Calculated properties

We ran transition-state theory on rev-vdW-DF2//r²SCAN+rVV10 (no better than guessing on published processes) on the initial uptake of WF6 after the inhibitor (dimethylamino)trimethylsilane (100 Pa; a full layer wherever it stays) on bare TiN(100) versus amorphous SiO₂ with 4.1 OH per nm² (precursor supplied at 10 Pa) (remark: this method missed its lab check on sticking probabilities; first steps on ideal surfaces, not a film's selectivity; one patch of a glass that a learned potential made; the limits are for a further step that takes 1 s or no time; the slab has a lower form; this approach missed its lab check on selectivity) and found that its lower-bound log₁₀ uptake-rate ratio, TiN(100)/SiO₂, at 250 °C is 13.7 and its upper limit of log10 of the uptake rate on TiN(100) over that on SiO₂ at 250 °C is 19.5.